a free-standing (101) film of 6 cation layers cut from tetragonal (P42/nmc) ZrO2 (indexed on a 3.6 × 3.6 × 5.2 Å cell, bare, doped with 1 Nb for Zr and 1 N for O per 45 Å² cell, dopants in the outermost cation layer) was studied in r2SCAN+rVV10 (remark: this method missed its lab check), where its segregation energy from the film center, negative if favorable equals -0.237 eV per Nb.